Simulation summary

DFT (r2SCAN) run on Sn at the coincidence interface of Ru(0001) with N-terminated WC-type TaN(0001), most stable site, one solute atom per 1.01 nm², matched at 16:13 surface cells, rotated by 13.9°, TaN strained by 2.2% and 2.2% (remark: an idealized interface, with no sites tried inside the TaN) finished: nearest N neighbor distance of the Sn solute = 2.25 Å, nearest Ru neighbor distance of the Sn solute = 2.67 Å, nearest Ta neighbor distance of the Sn solute = 3.08 Å, q_Bader of the Sn solute = 1.01 e, site volume of the Sn solute from Voronoi tessellation = 13.7 Å^3